| Compound | System | Functional | Remark | Initial-state In 1s binding-energy shift (relative to its element's mean in the defect-free film) [eV] | Initial-state In 1s binding-energy shift (relative to the same atom without the defect) [eV] |
|---|---|---|---|---|---|
| amorphous In2O3 | In atom (bonded to 6 O; 2.84 Å from the defect) at two interstitial H from a split H2 (charge 0; as one H on metal and a hydroxyl; the metals nearest to either H are In at 1.7 Å, In at 2.7 Å, In at 2.8 Å, In at 2.9 Å and In at 3.2 Å) | r2SCAN meta-GGA | not checked against measurements; a learned potential made the glass; includes a lasting rearrangement of the glass; with the core hole its sign may differ | -0.13 | -0.06 |
| amorphous indium gallium zinc oxide with an atomic ratio of In:Ga:Zn = 4:1:1 | In atom (bonded to 5 O and 1 H; to 6 O without the defect; 2.40 Å from the defect) at an O vacancy holding one H (charge +1; as H on metal; the missing O was bonded to 2 In and 1 Ga; nearest metals Ga at 1.7 Å, In at 2.4 Å, In at 2.6 Å, In at 3.3 Å and In at 3.6 Å) | r2SCAN meta-GGA | not checked against measurements; a learned potential made the glass; without the cell's charged background, about 0.2 eV higher per unit of positive charge; with the core hole its sign may differ | 0.24 | 0.39 |
| In-Ga-O in the amorphous phase (In:Ga at. ratio 2:1) | In atom (bonded to 5 O and 1 H; to 6 O without the defect; 2.20 Å from the defect) at an O vacancy holding one H (charge -1; as H on metal; the missing O was bonded to 1 In and 2 Ga; nearest metals Ga at 1.8 Å, Ga at 2.0 Å, In at 2.4 Å, Ga at 2.8 Å and In at 3.1 Å) | r2SCAN meta-GGA | not checked against measurements; a learned potential made the glass; it may ionize in a larger cell; metals trap two of the electrons, and in HSE06 such forms are almost never as stable as charge +1; without the cell's charged background, about 0.2 eV higher per unit of positive charge; with the core hole its sign may differ | 0.15 | -0.21 |
| In-Ga-O in the amorphous phase (In:Ga at. ratio 1:2) | In atom (bonded to 5 O; 3.99 Å from the defect) at an O vacancy (charge 0; the missing O was bonded to 2 In and 1 Ga; nearest metals Ga at 1.5 Å, In at 1.8 Å, In at 2.3 Å, Ga at 3.4 Å and Ga at 3.4 Å) | r2SCAN meta-GGA | not checked against measurements; a learned potential made the glass; with the core hole its sign may differ | 0.19 | -0.20 |
| amorphous indium gallium zinc oxide with an atomic ratio of In:Ga:Zn = 10:1:1 | In atom (bonded to 5 O; to 6 O without the defect; 2.57 Å from the defect) at an O vacancy (charge 0; the missing O was bonded to 4 In; nearest metals In at 1.5 Å, In at 1.9 Å, In at 2.4 Å, In at 2.6 Å and In at 3.7 Å) | r2SCAN meta-GGA | not checked against measurements; a learned potential made the glass; includes a lasting rearrangement of the glass; with the core hole its sign may differ | 0.37 | 0.43 |
| amorphous In-Ga-Zn oxide (In:Ga:Zn = 3:1:2) | In atom (bonded to 6 O; 2.79 Å from the defect) at an O vacancy with one H 3.3 Å away (charge -1; as H on metal; the missing O was bonded to 3 In and 1 Zn; the metals nearest to the vacant site are In at 1.7 Å, In at 2.1 Å, In at 2.5 Å, In at 2.7 Å and Zn at 3.7 Å) | r2SCAN meta-GGA | not checked against measurements; a learned potential made the glass; it may ionize in a larger cell; metals trap two of the electrons, and in HSE06 such forms are almost never as stable as charge +1; without the cell's charged background, about 0.2 eV higher per unit of positive charge; with the core hole its sign may differ | -0.12 | 0.43 |
| amorphous indium gallium zinc oxide with an atomic ratio of In:Ga:Zn = 2:3:1 | In atom (bonded to 6 O; 3.96 Å from the defect) at an O vacancy (charge +2; the missing O was bonded to 2 In and 2 Ga; nearest metals Ga at 2.4 Å, In at 2.5 Å, Ga at 2.6 Å, In at 2.9 Å and In at 3.6 Å) | r2SCAN meta-GGA | not checked against measurements; a learned potential made the glass; without the cell's charged background, about 0.2 eV higher per unit of positive charge; with the core hole its sign may differ | 0.05 | 0.13 |
| amorphous In-Ga-Zn oxide (In:Ga:Zn = 3:2:1) | In atom (bonded to 6 O; 3.65 Å from the defect) at an O vacancy holding one H (charge +1; as H on metal; the missing O was bonded to 1 In, 1 Ga and 1 Zn; nearest metals Ga at 1.7 Å, In at 2.0 Å, Zn at 3.2 Å, Ga at 3.2 Å and In at 3.7 Å) | r2SCAN meta-GGA | not checked against measurements; a learned potential made the glass; includes a lasting rearrangement of the glass; without the cell's charged background, about 0.2 eV higher per unit of positive charge; with the core hole its sign may differ | 0.04 | -0.04 |
| amorphous indium gallium zinc oxide with an atomic ratio of In:Ga:Zn = 1:1:2 | In atom (bonded to 4 O; 3.88 Å from the defect) at interstitial H (charge +1; as a hydroxyl; nearest metals Zn at 2.3 Å, Zn at 2.4 Å, Ga at 2.8 Å, Zn at 3.1 Å and Ga at 3.2 Å) | r2SCAN meta-GGA | not checked against measurements; a learned potential made the glass; without the cell's charged background, about 0.2 eV higher per unit of positive charge; with the core hole its sign may differ | 0.27 | -0.07 |
| In-Ga-O in the amorphous phase (In:Ga at. ratio 3:1) | In atom (bonded to 5 O; 3.91 Å from the defect) at an O vacancy holding two H (charge 0; as two H on metals; the missing O was bonded to 3 In and 1 Ga; nearest metals In at 2.1 Å, Ga at 2.2 Å, In at 2.3 Å, In at 2.4 Å and In at 3.3 Å) | r2SCAN meta-GGA | not checked against measurements; a learned potential made the glass; with the core hole its sign may differ | -0.40 | -0.01 |
| In-Zn-O in the amorphous phase (In:Zn at. ratio 5:1) | In atom (with a share of the trapped electrons; neighbours O at 2.11, 2.11, 2.14 and 2.18 Å; nearest metal Zn at 2.91 Å; 4.38 Å from the defect) at interstitial H (charge -1; as a hydroxyl; nearest metals Zn at 2.5 Å, Zn at 2.7 Å, In at 2.8 Å, In at 2.8 Å and In at 2.9 Å) | r2SCAN meta-GGA | not checked against measurements; a learned potential made the glass; it may ionize in a larger cell; metals trap two of the electrons, and in HSE06 such forms are almost never as stable as charge +1; without the cell's charged background, about 0.2 eV higher per unit of positive charge; with the core hole its sign may differ | 0.03 | 0.07 |
| amorphous indium gallium zinc oxide with an atomic ratio of In:Ga:Zn = 2:1:3 | In atom (bonded to 5 O; 2.61 Å from the defect) at an O vacancy with two H 3.6 and 3.9 Å away (charge +2; as one H on metal and a hydroxyl; the missing O was bonded to 1 In and 3 Zn; the metals nearest to the vacant site are Zn at 1.7 Å, Zn at 2.2 Å, Zn at 2.2 Å, In at 2.5 Å and Zn at 3.0 Å) | r2SCAN meta-GGA | not checked against measurements; a learned potential made the glass; without the cell's charged background, about 0.2 eV higher per unit of positive charge; with the core hole its sign may differ | 0.11 | 0.80 |
| In-Zn-O in the amorphous phase (In:Zn at. ratio 2:1) | In atom (bonded to 6 O; 2.82 Å from the defect) at interstitial H (charge +1; as a hydroxyl; nearest metals In at 2.6 Å, In at 2.7 Å, In at 2.8 Å, In at 2.9 Å and In at 3.0 Å) | r2SCAN meta-GGA | not checked against measurements; a learned potential made the glass; without the cell's charged background, about 0.2 eV higher per unit of positive charge; with the core hole its sign may differ | -0.05 | 0.09 |
| In-Ga-O in the amorphous phase (In:Ga at. ratio 1:1) | In atom (neighbours O at 2.05, 2.10, 2.18, 2.25 and 2.30 Å; nearest metal Ga at 3.29 Å; 3.49 Å from the defect) at an O vacancy (charge +2; the missing O was bonded to 3 Ga; nearest metals Ga at 2.2 Å, Ga at 2.2 Å, Ga at 2.8 Å, Ga at 2.9 Å and Ga at 3.5 Å) | r2SCAN meta-GGA | not checked against measurements; a learned potential made the glass; without the cell's charged background, about 0.2 eV higher per unit of positive charge; with the core hole its sign may differ | 0.51 | 0.35 |
| amorphous InGaZnO4 of low density (5.53 g/cm³) | In atom (with a share of the trapped electrons; neighbours O at 2.14, 2.21, 2.22 and 2.36 Å; H at 1.96 Å; nearest metal Zn at 2.80 Å; 1.93 Å from the defect) at an O vacancy with one H 2.2 Å away (charge -1; as H on metal; the missing O was bonded to 2 In and 1 Ga; the metals nearest to the vacant site are In at 1.4 Å, In at 1.9 Å, Ga at 2.9 Å, Zn at 3.0 Å and Ga at 3.1 Å) | r2SCAN meta-GGA | not checked against measurements; a learned potential made the glass; it may ionize in a larger cell; metals trap two of the electrons, and in HSE06 such forms are almost never as stable as charge +1; without the cell's charged background, about 0.2 eV higher per unit of positive charge; with the core hole its sign may differ | 0.09 | -0.18 |
| amorphous indium gallium zinc oxide with an atomic ratio of In:Ga:Zn = 1:2:1 | In atom (bonded to 5 O; 3.64 Å from the defect) at interstitial H (charge -1; as H on metal; nearest metals Ga at 1.6 Å, Zn at 2.2 Å, Zn at 2.6 Å, Ga at 3.1 Å and Ga at 3.2 Å) | r2SCAN meta-GGA | not checked against measurements; a learned potential made the glass; usually not the lowest form at this charge; includes a lasting rearrangement of the glass; without the cell's charged background, about 0.2 eV higher per unit of positive charge; with the core hole its sign may differ | -0.35 | 0.07 |